First-principles data

r2SCAN meta-GGA run on (100)-oriented CuAg7 surface in Cmmm, orthorhombic, film thickness 15.5 Å finished: work function = 4.18 eV
HSE06 hybrid DFT run on (11-20)-oriented GaAuS2 surface in R-3m, rhombohedral, film thickness 3.6 Å finished: calculated bandgap energy = 3.42 eV
r²SCAN+SOC run on In4IrLa in Pmma, orthorhombic (remark: doubtful: the average over energy may be far from the value at the Fermi level itself, and can even change the other way) finished: average DOS within approximately ±0.4 eV of the Fermi level = 0.399 states/eV per atom
rMS-RPBEl run on CaO4Cl2 in Ccce, sheet, 1 layer finished: ionization potential (IP) = 4.73 eV
EAM (force field) run on Ni4Pt2Pd2Co in Imm2, orthorhombic finished: transverse sound velocity vt of the polycrystalline aggregate = 2.060 km s⁻¹, elastic Debye temperature θD = 297.2 K
r2SCAN meta-GGA run on L12 Ni3Fe in Pm-3m finished: lattice constant a = 3.513 Å; vs experiment: a = 3.552 Å (Cu3Au (L1_2) type, ordered state)
r2SCAN meta-GGA run on Nb13W3 in Amm2 finished: lattice constant a = 6.523 Å, unit-cell edge length b = 9.279 Å, lattice parameter c = 9.260 Å
HSE12s run on (100)-oriented Ga2BN3 surface in Imm2, orthorhombic, film thickness 8.8 Å finished: calculated bandgap energy = 3.27 eV